Simulation summary

We ran rev-vdW-DF2//r²SCAN+rVV10 on trisilylamine adsorbed on amorphous HfO2 with 6.7 OH per nm² (coverage 0.84 per nm², intact) (remark: not checked against measurements; one small patch, and a learned potential made the glass) and found that its binding energy to the surface (negative if bound) is -0.69 eV. When AlMe2F adsorbed on α-cristobalite SiO2(101) with 4.9 single silanols per nm² (coverage 0.61 per nm², intact) is calculated with ωB97M-V//r²SCAN+rVV10 (remark: the same calculation in r2SCAN+rVV10 missed its lab check; counts from the monomer, though the vapour can be largely dimers), the binding energy to the surface (negative if bound) is -1.53 eV. We ran RPBE-D3//r²SCAN+rVV10 on CHF3 adsorbed on Si(100)-(2×1), with one OH and one H on each dimer, and every OH on the same side of the row (coverage 0.85 per nm², intact) (remark: not checked against measurements) and found that its binding energy to the surface (negative if bound) is -0.18 eV. When SiCl4 on unpassivated amorphous Al2O3 (coverage 0.90 per nm², intact) is calculated with r²SCAN+rVV10 (remark: not checked against measurements; one small patch, and a learned potential made the glass; at best metastable, as a reacted form is lower in r2SCAN+rVV10), the binding energy to the surface (negative if bound) is -0.65 eV.